DFT results

According to DFT (r2SCAN), a H interstitial defect in Ho2InGe2 (space group P4/mbm) (remark: 4f moments left out) has a binding energy for single-H insertion of -0.41 eV, a relaxation volume of one H interstitial of 3.2 Å^3 and a total magnetic moment of the cell with one extra H atom relative to the pristine cell of 0.00 μ_B.
According to DFT (r2SCAN), interstitial H in Zr2Ti2N3 (space group C2/m) has a binding energy for single-H insertion of 0.55 eV, a relaxation volume of one H interstitial of 0.8 Å^3 and a total magnetic moment of the cell with one extra H atom relative to the pristine cell of 0.00 μ_B.
At the DFT (r2SCAN) level, a H interstitial defect in W2MoGeSi5 (space group Fmm2) shows a binding energy for single-H insertion of -1.33 eV and a relaxation volume of one H interstitial of 3.2 Å^3.
According to DFT (r2SCAN), a H interstitial defect in TaCo (space group Pm-3m) has a binding energy for single-H insertion of -0.25 eV, a relaxation volume of one H interstitial of 2.4 Å^3, a total magnetic moment of the cell with one extra H atom relative to the pristine cell of 0.65 μ_B and a decrease in total magnetic moment on adding one H atom of -0.65 μ_B.